Simulation summary

| Compound | Space group | Method | Remark | E_f [eV per atom] | experimental value |
|---|---|---|---|---|---|
| orthorhombic lithium selenogallate | - | r2SCAN | - | -1.05 | - |
| tetragonal Ba3InS4Cl | I4/mcm | r²SCAN0 | - | -2.20 | - |
| alpha-lithium iridate | - | optB88-vdW | - | -1.61 | - |
| monoclinic zirconium chloride (ZrCl4) | P2/c | PBE | - | -1.87 | formation enthalpy = -982.6 kJ/mol (298 K) |
| monoclinic WO2 | P21/c | BEEF-vdW | - | -1.87 | formation enthalpy = -590 kJ/mol (298 K) |
| AlB2-type thorium disilicide | - | r²SCAN+rVV10 | - | -0.65 | formation enthalpy = -174.1 kJ/mol (hexagonal, 298 K) |
| L10 NbIr | - | HSE06+D3 | - | -0.66 | - |
| CdI2-type vanadous chloride | P-3m1 | revPBE | it relaxed far from the starting structure | -1.17 | formation enthalpy = -108 kcal/mol (298 K) |